With r2SCAN on HSE06 geometries, we obtain for a complex of hafnium substituting for lanthanum and a lanthanum vacancy in hexagonal lanthana (space group P-3m1, No. 164) (charge -1, spin 1/2, about C1 symmetry, nucleus: La with 7 O at 2.38 to 2.79 Å, 2.57 Å from the atom with the most spin) (remark: this charge is never the stable one; not fully relaxed; the isotropic part lacks core polarization) an isotropic ¹³⁹La hyperfine coupling a of -12.2 MHz and an axial ¹³⁹La hyperfine coupling b (A∥ = a + 2b) of 1.41 MHz.